Simulation summary

[transition-state theory on rev-vdW-DF2//r2SCAN+rVV10] amorphous Si3N4 with 4.3 NH2 and 4.3 NH per nm², reaction N-H* + MoF6 → N-MoF5* + HF at a full inhibitor layer of acetic acid (bound by AcOH + NH2* → C2H3O2* + NH3; 4.3 per nm²), 1.16 nm² cell, gas at 10 Pa (remark: not checked against measurements; its edge-sharing tetrahedra may be unusually reactive; one patch of a glass that a learned potential made; the slab has a lower form; with estimated vibrations): log10 of the net rate per site in s⁻¹, ignoring competing reactions (250 °C) = -7.5, log10 of the net rate per site in s⁻¹, ignoring competing reactions (400 °C) = -5.9, log10 of the net rate per site in s⁻¹, ignoring competing reactions (550 °C) = -4.8
[transition-state theory on rev-vdW-DF2//r2SCAN+rVV10] a-SiO₂ slab with 4.1 surface OH per nm², reaction O-H* + Hf(OiPr)4 → O-Hf(OiPr)3* + iPrOH (Hf(OiPr)4 = tetraisopropoxohafnium) at a full inhibitor layer of acetic acid (bound by AcOH + OH* → C2H3O2* + H2O; 3.4 per nm²), 1.45 nm² cell, gas at 10 Pa (remark: not checked against measurements; from a constrained structure, not a true saddle; one patch of a glass that a learned potential made; the separated products may be too high; the slab has a lower form; the true top may be higher; with estimated vibrations): log10 of the net rate per site in s⁻¹, ignoring competing reactions (150 °C) = 0.2, log10 of the net rate per site in s⁻¹, ignoring competing reactions (250 °C) = -0.8, log10 of the net rate per site in s⁻¹, ignoring competing reactions (350 °C) = -1.5
[transition-state theory on optB88-vdW//r2SCAN+rVV10] a-Al₂O₃ slab with 7.2 surface OH per nm², reaction O-H* + SiMe3(OMe) → O-SiMe3* + MeOH (SiMe3(OMe) = methoxytrimethylsilane), 1.11 nm² cell, gas at 10 Pa (remark: r2SCAN+rVV10 missed its lab check on sticking probabilities; crowded by its periodic images; one patch of a glass that a learned potential made; the slab has a lower form): log10 of the net rate per site in s⁻¹, ignoring competing reactions (150 °C) = -4.0, log10 of the net rate per site in s⁻¹, ignoring competing reactions (250 °C) = -3.7, log10 of the net rate per site in s⁻¹, ignoring competing reactions (350 °C) = -3.4, log10 of the net rate per site in s⁻¹, ignoring competing reactions (450 °C) = -3.2
[transition-state theory on rev-vdW-DF2//r2SCAN+rVV10] pristine W(110), reaction TaCl5 → TaCl5* (between the inhibitors) at a full inhibitor layer of (dimethylamino)trimethylsilane (bound by SiMe3(NMe2) → SiC5H14N* + ½ H2; 2.0 per nm²), 1.48 nm² cell, gas at 10 Pa (remark: not checked against measurements; from a constrained structure, not a true saddle; the inhibitors move aside, over an unknown barrier; the top may be a constrained point on the way into the layer; with estimated vibrations): log10 of the net rate per site in s⁻¹, ignoring competing reactions (250 °C) = -0.6, log10 of the net rate per site in s⁻¹, ignoring competing reactions (400 °C) = -0.6, log10 of the net rate per site in s⁻¹, ignoring competing reactions (550 °C) = -0.6
[transition-state theory on optB88-vdW//r2SCAN+rVV10] pristine Ru(0001), reaction MoCl5 → MoCl4* + Cl* at a full inhibitor layer of butylphosphonic acid (bound by BuPO3H2 → PC4H10O3* + ½ H2; 5.7 per nm²), less one molecule per cell,, 1.57 nm² cell, gas at 10 Pa (remark: not checked against measurements; each molecule is taken to wait as the bound ion; from a constrained structure, not a true saddle; includes a rearrangement of the surface; its electronic state is in doubt; other bonds change too; the adsorbed precursor is ionized, so this holds only at about one per cell; the inhibitors move aside, over an unknown barrier; the reference layer relaxed to a lower form; the top may be a constrained point on the way into the layer; with estimated vibrations): log10 of the net rate per site in s⁻¹, ignoring competing reactions (250 °C) = -11.4, log10 of the net rate per site in s⁻¹, ignoring competing reactions (400 °C) = -6.2, log10 of the net rate per site in s⁻¹, ignoring competing reactions (550 °C) = -4.5
[transition-state theory on optB88-vdW//r2SCAN+rVV10] amorphous HfO2 with 6.7 OH per nm², reaction [C4H9S]* + Hf(MeCp)2Me(OMe) → Me* + [C4H9S]Hf(MeCp)2(OMe) (Hf(MeCp)2Me(OMe) = methoxo(methyl)bis(methylcyclopentadienyl)hafnium) at a full inhibitor layer of butanethiol (bound by BuSH + OH* → C4H9S* + H2O; 3.3 per nm²), 1.19 nm² cell, gas at 10 Pa (remark: not checked against measurements; one patch of a glass that a learned potential made; with estimated vibrations): log10 of the net rate per site in s⁻¹, ignoring competing reactions (150 °C) = -10.4, log10 of the net rate per site in s⁻¹, ignoring competing reactions (250 °C) = -9.1, log10 of the net rate per site in s⁻¹, ignoring competing reactions (350 °C) = -8.3